lone Au atom on a substrate-free pristine 1H-TaS2 single layer, where the adatom comes to rest / rev-vdW-DF2 (remark: the same calculation in r2SCAN+rVV10 missed its lab check) / out-of-plane distance from the center plane of the sheet 2.94 angstrom
single Zr atom on freestanding pristine monolayer PtSe2 in the 1T phase, saddle-point geometry for through-sheet diffusion / r2SCAN+rVV10 / out-of-plane distance from the center plane of the sheet 2.85 angstrom / net atomic charge of Zr from Bader analysis 1.43 e / nearest-neighbor Zr–Se distance 2.52 angstrom / nearest-neighbor Zr–Pt distance 2.91 angstrom / energy cost of deforming the sheet 0.48 eV
one Au atom on free-standing pristine monolayer h-BN, at 4% biaxial tension, saddle-point geometry for through-sheet diffusion / r2SCAN+rVV10 / out-of-plane distance from the center plane of the sheet 0.06 angstrom / net atomic charge of Au from Bader analysis 0.08 e / Hirshfeld atomic spin moment, Au 0.26 μB / net spin moment 1 μB / nearest-neighbor Au–B distance 2.00 angstrom / nearest-neighbor Au–N distance 2.02 angstrom
Cu adatom on free-standing 1H-WSe2 monolayer with a WSe_6 vacancy, one W removed with all six nearest Se, where the adatom comes to rest / r2SCAN+rVV10 (remark: this method missed its lab check) / out-of-plane distance from the center plane of the sheet 0.00 angstrom